Task: estimate the r2SCAN+rVV10 result for the (111) surface of BaTaO3 [Pm-3m].
Answer: surface energy σ 1.74 J m-2

Task: estimate the HSE06 with spin-orbit coupling result for rhombohedral LiTaTeO6 [R3].
Answer: computed band gap Eg 4.30 eV